Calculated properties

| Compound | Symmetry | Functional | Result |
|---|---|---|---|
| orthorhombic In3Ti13 | Amm2 | r2SCAN meta-GGA | volume 18 Å³ per atom |
| monoclinic Nb2O6Sn | C2/c | r2SCAN meta-GGA | shear modulus 59 GPa; Young's modulus 150 GPa |
| rhombohedral Mo6Se8Tl | R-3 | r2SCAN meta-GGA | shear modulus 19 GPa; Young's modulus 50 GPa |
| tetragonal CaGeN2 | I-42d | HSE06 hybrid DFT | energy of formation -0.7 eV per atom |